DFT results

With r2SCAN on HSE06 geometries, we obtain for N on O's site next to Si on La's site in hexagonal La2O3 [P-3m1] (charge -1, spin 1/2, on the O site with 4 La at a mean 2.39 Å, about C1 symmetry, nucleus: La with 7 O at 2.32 to 2.79 Å, 3.86 Å from the atom with the most spin) (remark: this charge is never the stable one; the cell is far too small for this state; the isotropic part lacks core polarization) an isotropic HFCC for lanthanum-139 of 20.6 MHz and an anisotropic ¹³⁹La hyperfine coupling constant b (A∥ = a + 2b) of -0.38 MHz.